Computed values

Cd2SeS (Pna21) by r2SCAN+rVV10 → formation energy from the elements -0.75 eV atom⁻¹
BaCO3 (Pmmn) by HSE06, of the electrons alone, at long wavelengths → double refraction 0.166, n 1.712; vs experiment: BaCO3 (aragonite type, Pnma): refractive index 1.62 (average over the principal directions); BaCO3 (witherite, Pnma): size of the birefringence 0.148 (at 589 nm, gamma minus alpha)
RbSn2P2 (01-18) (R-3m) by r2SCAN → surface formation energy 0.42 J/m²
Be4SiAs (Cmmm) by r2SCAN → net magnetic moment μ 0.00 Bohr magnetons per atom
molybdenum dihydride (Fm-3m) by r2SCAN → electrical resistivity at 300 K 22.1 micro-ohm cm
NaCdBS3 (Cc) by r2SCAN+rVV10 → calculated direct band gap 3.34 eV
TlLaSe2 (R-3m) by r2SCAN+rVV10 → net magnetic moment μ 0.00 Bohr magnetons per atom
LiZrIrSn (F-43m) by r2SCAN+rVV10 → calculated direct band gap 2.24 eV
zinc disulfide (Pa-3) by r2SCAN → density 4.09 g/cm³, energy relative to competing phases 145 meV per atom, E_coh per atom 2.97 eV atom⁻¹
Ti4V4Fe15Si9 (F-43m) by r2SCAN, harmonic → lowest zone-center optical phonon frequency from r2SCAN (imaginary modes shown as negative) 120 1/cm, ω_max(Γ) (r2SCAN, no LO-TO splitting) 418 1/cm, DFT (r2SCAN) frequency of the lowest-lying period-doubling lattice mode (imaginary taken as negative) 81 1/cm, largest imaginary phonon frequency (r2SCAN, given as negative, 0 if none) 0 1/cm, highest frequency in the r²SCAN phonon dispersion 428 1/cm, mean phonon wavenumber at the r²SCAN level 261 1/cm
Ti2TlC (P63/mmc), spin-orbit: if heavy by the Boltzmann equation for a metal (on r2SCAN's electron-phonon coupling, with PBEsol's spin-orbit correction) → phonon-limited electrical resistivity at 300 K (r2SCAN, including any spin-orbit correction) 13.53 micro-ohm cm, phonon-limited electrical resistivity at 300 K in the lowest-resistivity direction 9.80 micro-ohm cm, electrical resistivity anisotropy ratio (max/min) 5.77, electron MFP at 300 K (r²SCAN, incl. SOC correction if any) 16.7 nm, r2SCAN Drude scattering time τ of electrons at 300 K, including any SOC correction 30.2 fs, r2SCAN resistivity of a square wire of width 8 nm at 300 K, including any spin-orbit correction 21.3 micro-ohm cm
PbTe2 (Pa-3) by r2SCAN+rVV10 → bulk modulus B_0 35 GPa